Computed values

* Al4CuIr [C2/m, #12]: r2SCAN density of states within about 0.2 eV of the Fermi energy 0.264 states/eV per atom, Drude ħω_p (rms average over x, y and z) 5.000 eV, product of resistivity and electron mean free path, averaged over directions 15.47 10⁻¹⁶ Ω m²
* Al3RhTi2 [P3m1, #156]: MS-PBEl density of states within about 0.2 eV of the Fermi energy 0.581 states/eV per atom
* Co2AlSi2 [P-3m1], +0.75% biaxial strain in the (10-10) plane: HSE06 density of states within about 0.2 eV of the Fermi energy 0.220 states/eV per atom, ΔE vs. the undeformed cell 1.876 meV/atom, average in-plane stress (tensile positive) 3.305 GPa
* Ga2Si2Y [P-3m1, #164]: r2SCAN+rVV10 density of states within about 0.2 eV of the Fermi energy 0.269 states/eV per atom
* Ru2VZn [P4/mmm, #123], at 16 GPa: PBEsol density of states within about 0.2 eV of the Fermi energy 0.630 states/eV per atom, average Fermi velocity 3.695 10⁵ m/s
* GaPd2Sc [P4/mmm, #123]: r2SCAN density of states within about 0.2 eV of the Fermi energy 0.473 states/eV per atom, average Fermi velocity 5.611 10⁵ m/s, Drude ħω_p (rms average over x, y and z) 5.305 eV, ab-plane unscreened plasma frequency 5.674 eV, bare c-axis plasma frequency ω_p,c 4.476 eV, product of resistivity and electron mean free path, averaged over directions 11.01 10⁻¹⁶ Ω m²
* MnAl [P4/mmm]: PBEsol density of states within about 0.2 eV of the Fermi energy 0.987 states/eV per atom, average Fermi velocity 2.715 10⁵ m/s, spin polarization ratio near the Fermi energy -82.05 %, largest on-site spin moment 1.836 μ_B; vs measured: MnAl (τ, P4/mmm): ordered moment 1.94 μB (for Mn)
* BaCaIn2O2Sr4 [I4/mmm, #139], +3.38% shear strain between [001] and [100]: r2SCAN density of states within about 0.2 eV of the Fermi energy 0.729 states/eV per atom, ΔE vs. the undeformed cell 3.572 meV/atom, tangential stress 1.201 GPa
* CuNb4Sn [I422, #97]: PBEsol density of states within about 0.2 eV of the Fermi energy 0.804 states/eV per atom, isotropic shear modulus μ (Hill approximation) 80.70 GPa, Hill Young's modulus E_H 210.2 GPa, single-crystal elastic constant C11 258.4 GPa, single-crystal elastic constant C12 146.4 GPa, single-crystal elastic constant C13 122.8 GPa
* GeSeS [P2/m], on the lattice of SiSeS: r2SCAN+D3(BJ) density of states within about 0.2 eV of the Fermi energy 0.091 states/eV per atom
* GeMn2SiY [I4mm, #107]: vdW-DF density of states within about 0.2 eV of the Fermi energy 0.633 states/eV per atom, spin polarization ratio near the Fermi energy -31.32 %, largest on-site spin moment 2.097 μ_B
* Co3Mo [P6_3/mmc, #194], on the lattice of MoRh3: HSE06 density of states within about 0.2 eV of the Fermi energy 0.545 states/eV per atom, spin polarization ratio near the Fermi energy -30.62 %, largest on-site spin moment 2.260 μ_B
* ordered Ti3In0.5Ga0.5 [P-6m2, #187]: SCAN+rVV10 density of states within about 0.2 eV of the Fermi energy 0.848 states/eV per atom
* LaYGaSn [Amm2], on the lattice of LaYGaAl: LDA density of states within about 0.2 eV of the Fermi energy 0.846 states/eV per atom, average Fermi velocity 2.560 10⁵ m/s
* RuTa5 [Cmmm, #65], +4.5% uniaxial strain along [100]: PBEsol density of states within about 0.2 eV of the Fermi energy 0.743 states/eV per atom, ΔE vs. the undeformed cell 21.81 meV/atom, longitudinal stress in uniaxial tension (+) or compression (−) 9.841 GPa
* ScAuZnAl [F-43m]: r2SCAN density of states within about 0.2 eV of the Fermi energy 0.273 states/eV per atom, average Fermi velocity 8.732 10⁵ m/s, Drude ħω_p (rms average over x, y and z) 5.793 eV, product of resistivity and electron mean free path, averaged over directions 13.31 10⁻¹⁶ Ω m²